First-principles data

The initial uptake of MoO2Cl2 after the inhibitor (dimethylamino)trimethylsilane (100 Pa; a full layer wherever it stays) on bare Mo(110) versus bare amorphous Al2O3 (precursor at 10 Pa) was studied in transition-state theory on r2SCAN+rVV10 (no better than guessing on published processes) (remark: this method missed its lab check on sticking probabilities; first steps on ideal surfaces, not a film's selectivity; one patch of a glass that a learned potential made; the limits are for a further step that takes 1 s or no time; this approach missed its lab check on selectivity; uptake on Mo(110) may be too high), where its lower limit of log10 of the uptake rate on Mo(110) over that on bare Al2O3 (250 °C) equals 0.0, its lower limit of log10 of the uptake rate on Mo(110) over that on bare Al2O3 (400 °C) equals 2.9, its upper limit of log10 of the uptake rate on Mo(110) over that on bare Al2O3 (250 °C) equals 7.0 and its upper limit of log10 of the uptake rate on Mo(110) over that on bare Al2O3 (400 °C) equals 9.7.